Computed values

Calculations on Cl stripping from SiCl₃N(C(CH₃)(NCH(CH₃)₂))(CH(CH₃)₂)* to SiCl₂N(C(CH₃)(NCH(CH₃)₂))(CH(CH₃)₂)* + Cl* on NiSi(010) with Ni/Si termination (axes b < a < c) with harmonic transition-state theory on r2SCAN+rVV10//rev-vdW-DF2 (remark: the same calculation in rev-vdW-DF2 missed its lab check on barriers) yield a log10 of the backward rate constant in site⁻¹ s⁻¹ at 300 °C and unit coverages of -6.5 and a log10 of the reaction probability per incident gas molecule at 300 °C of 0.0.